Calculated properties

Calculations on the (11-20) surface of NaGdSSe in R3m (4.1 Å film) with SevenNet-0 (machine-learned potential) yield a surface formation energy of 0.6 J/m^2.